formula; space group; system; functional; remark; lanthanum-139 principal hyperfine constant closest to zero [MHz]; intermediate-magnitude principal value of the ¹³⁹La hyperfine tensor [MHz]; principal ¹³⁹La hyperfine coupling of largest magnitude [MHz]
HfZrO4; Pc; La on Hf's site next to Ti on Hf's site, polar orthorhombic phase, Hf and Zr in alternate (001) planes, charge 0, spin 1/2, about C1 symmetry, nucleus: La with 8 O at 2.21 to 3.00 Å, part of the defect, 4.7 Å from the atom with the most spin; hybrid DFT (HSE06); "hardly checked against measurements for such a metal; a lower, rearranged state exists; the isotropic part lacks core polarization"; 11.9; 12.0; 43.8
hexagonal La2O3; -; Co replacing La, charge -1, spin 3/2, about C3v symmetry, nucleus: La with 7 O at 2.37 to 2.84 Å, 3.92 Å from the atom with the most spin, mean of 6 alike; hybrid DFT (HSE06); "hardly checked against measurements for such a metal; the isotropic part lacks core polarization"; 1.72; 2.06; 2.82